DFT results

1. TeO2(101)/RbLaSe2(10-14): r2SCAN+rVV10 work of separation 0.642 J/m², shortest distance across 2.46 Å, interface dipole 0.434 eV
2. Ti3AlC(111)/Ti3InN(111), coincidence cell 2: r2SCAN+rVV10 work of separation 5.50 J/m², shortest distance across 2.09 Å, contact potential 0.784 eV
3. NbRu(101)/Sr2TiO4(001): r2SCAN+rVV10 (remark: this method failed a lab check: work of separation) work of separation 1.71 J/m²
4. Na(100)/Nb(100): r2SCAN+rVV10 work of separation 1.03 J/m², shortest distance across 3.25 Å, contact potential -0.950 eV
5. Fm-3m PbF2(111) on F-43m GaAs(111)B, fit 2: r2SCAN+rVV10 work of separation 0.463 J/m², shortest distance across 1.91 Å, interface dipole -0.658 eV
6. Pb3O4(110)/AgBr(111): r2SCAN+rVV10 work of separation 0.501 J/m², shortest distance across 2.20 Å, interface dipole -1.33 eV
7. P21/c As2Se3(010) on Pbam PbZrO3(100): r2SCAN+rVV10 work of separation 0.507 J/m², shortest distance across 1.85 Å, interface dipole 0.676 eV
8. Pnma Nb2C(100) on P6/mmm LaCu2(10-11): r2SCAN+rVV10 work of separation 3.30 J/m², shortest distance across 1.96 Å, contact potential 0.0427 eV
9. MgI2(0001)/rhombohedral Al2O3(0001): r2SCAN+rVV10 work of separation 0.329 J/m², shortest distance across 2.90 Å, interface dipole -0.356 eV
10. tetragonal MoO2(001)/BAsO4(100): r2SCAN+rVV10 (remark: this method failed a lab check: work of separation) work of separation 2.01 J/m²
11. BaS(100)/BaS3(001): r2SCAN+rVV10 work of separation 0.291 J/m², shortest distance across 3.24 Å, interface dipole -0.423 eV
12. Fm-3m TiC(100) on F-43m AgI(110), fit 2: r2SCAN+rVV10 (remark: this method failed a lab check: work of separation) work of separation 0.517 J/m²
13. PbI2(0001)/TlI(010): r2SCAN+rVV10 work of separation 0.205 J/m², shortest distance across 3.74 Å, interface dipole -0.0295 eV
14. Nd2O2Se(0001)/In6S7(101): r2SCAN+rVV10 work of separation 0.551 J/m², shortest distance across 2.12 Å, interface dipole -0.635 eV
15. SnTe(100)/BaZrN2(001): r2SCAN+rVV10 work of separation 0.734 J/m², shortest distance across 2.07 Å, interface dipole 1.88 eV
16. P63/mmc Tb(10-11) on Pnma GeS(100): r2SCAN+rVV10 (remark: this method failed a lab check: work of separation) work of separation 2.36 J/m²
17. P63/mmc PdTe(10-10) on P42/mnm MoO2(100), fit 2: r2SCAN+rVV10 work of separation 0.294 J/m², shortest distance across 2.79 Å, contact potential -1.16 eV
18. TiSi(001)/InAs(110): r2SCAN+rVV10 (remark: this method failed a lab check: work of separation) work of separation 1.31 J/m²
19. BAs(111)B/RbTmO2(0001): r2SCAN+rVV10 work of separation 0.537 J/m², shortest distance across 3.59 Å, interface dipole 4.69 eV
20. P-3m1 PtSe2(0001) on P63/mmc La(0001): r2SCAN+rVV10 work of separation 2.29 J/m², shortest distance across 3.04 Å, contact potential 1.60 eV
21. YTaO4(001)/BaI2(100): r2SCAN+rVV10 work of separation 0.726 J/m², shortest distance across 2.73 Å, interface dipole -0.727 eV
22. F-43m GaP(110) on P-3m1 SrMg2As2(0001): r2SCAN+rVV10 work of separation 0.801 J/m², shortest distance across 2.45 Å, interface dipole 1.50 eV
23. TmOI(001)/Ta2O5(110): r2SCAN+rVV10 work of separation 0.301 J/m², shortest distance across 3.08 Å, interface dipole -0.901 eV
24. Pm-3m SmRh(100) on Fm-3m KBr(100): r2SCAN+rVV10 (remark: this method failed a lab check: work of separation) work of separation 0.670 J/m²
25. Pm-3m TbMg(100) on Cmcm CrB(111): r2SCAN+rVV10 work of separation 3.30 J/m², shortest distance across 2.46 Å, contact potential -2.22 eV
26. Sb2Te(0001)/SrZn2As2(0001): r2SCAN+rVV10 (remark: this method failed a lab check: work of separation) work of separation 0.605 J/m²
27. orthorhombic BaTiO3(100)/Rb2P3(011): r2SCAN+rVV10 work of separation 0.784 J/m², shortest distance across 2.71 Å, interface dipole 1.70 eV
28. YGa2(11-20)/Zr(10-10), coincidence cell 4: r2SCAN+rVV10 work of separation 3.03 J/m², shortest distance across 2.63 Å, contact potential 0.518 eV
29. Ag(001) on Ti-ended PbTiO3(100) (tetragonal perovskite structure): r2SCAN+rVV10 (remark: this method failed a lab check: a work of adhesion's change between two substrates) work of separation 0.860 J/m², work of adhesion (at most twice the metal's surface energy) 0.860 J/m², contact angle 110 degrees
30. SnSe2(0001)/BaO(100): r2SCAN+rVV10 work of separation 0.446 J/m², shortest distance across 3.43 Å, interface dipole 1.98 eV
31. MgPSe3(0001)/SnO2(101): r2SCAN+rVV10 work of separation 0.366 J/m², shortest distance across 1.66 Å, interface dipole -0.314 eV
32. Pm-3m Ti3InN(110) on Fddd TiSi2(001): r2SCAN+rVV10 work of separation 4.19 J/m², shortest distance across 2.40 Å, contact potential -0.166 eV